According to r2SCAN, TiN (Fm-3m) (relaxed [111] tensile loading at a fixed hydrostatic pressure of 8 GPa, with the pressurized crystal as the stress and strain reference) (remark: past the first instability in r2SCAN) has a deformation enthalpy at 20% elongation of 476.5 meV/atom, a deformation enthalpy at 22.5% elongation of 591.4 meV/atom, a deformation enthalpy at 25% elongation of 715.5 meV/atom, a deformation enthalpy at 27.5% elongation of 847.9 meV/atom, a deformation enthalpy at 30% elongation of 987.8 meV/atom and a deformation enthalpy at 32.5% elongation of 1134.1 meV/atom.